First-principles data

formula & symmetry & functional & volume per atom [Å^3/atom] \\
\hline
Ti2W7 & P-3m1 & r²SCAN & 15.9 \\
TaAu3 & Pmmn & OFR2 & 17.0 \\